Calculated properties

With r2SCAN+rVV10, we obtain for a nanosheet of MgSn2GeO4 (space group Pm) (1 layer) an electron effective mass m* of 1.49 m₀. Calculations on a nanosheet of ScNbP2Br2 (space group Pm) (3 layers) with HSE03 (remark: doubtful) yield a CBM depth below vacuum of 4.71 eV. Calculations on Mg replacing Sc (Mg(Sc)) in Sc2Ge2S5 (space group P-3m1) (1 in 8) with rev-vdW-DF2 yield a substitution energy E_sub of 2.43 eV. With AM05, we obtain for Se replacing N (Se(N)) (next to 4 Hf and 2 Zr) in Hf3Zr3C2N2 (space group P1) (1 in 6) a density of electronic states g(E) within roughly 0.4 eV on either side of the Fermi level of 0.485 states/eV per atom.